First-principles data

Crystal	Space group	Case	Method	Result
Ti₂NbCo (110)	P4/mmm, No. 123	8.5 Å thick layer	DFT (PBEsol)	density of electronic states g(E) within roughly 0.2 eV on either side of the Fermi level 1.048 states/eV per atom
W₂RuNi (100)	I4/mmm, No. 139	7.6 Å thick layer	DFT (PBEsol)	γ_surf 3.5 J m⁻²